Simulation summary

With DFT (PBEsol), we obtain for a (001) slab of epsilon-FeSi-type nickel monosilicide (6.7 Å thick layer) a mean nearest-neighbor separation of 2.298 Å, a slab thickness between the outermost nuclei of 5.300 Å and a smallest interatomic separation of 2.267 Å.
With DFT (PBE), we obtain for a neutral Hf vacancy in HfZrSe4 in P-3m1 (24-atom cell) (remark: doubtful) a total spin moment m$_{s}$ of the cell of 2.073 μ_B and a maximum spin magnetic moment on a single atom of 0.352 μ_B.